formula & space group & system & method & remark & relative energy E$_{rel}$ (reference: P63mc structure) [meV/atom] \\
\hline
wurtzite ZnS & - & hexagonal wurtzite as starting point & DFT-PBEsol & - & 1.22 \\
WC-type MoN & - & - & SevenNet-0 (machine-learned potential) & - & 63.57 \\
SiC & P6$_3$/mmc & - & PW91 & doubtful: it includes the strain energy of another functional's geometry & 852.2 \\